Simulation summary

Crystal, Space group, Functional, Remark, Result
SnPbSi4C5Ge, Pm, revTPSS, doubtful: it includes the strain energy of another functional's geometry, enthalpy of formation 0.31 eV per atom
SnGeSi2O8, Pm, GGA-PBE, -, electron effective mass 0.29 m₀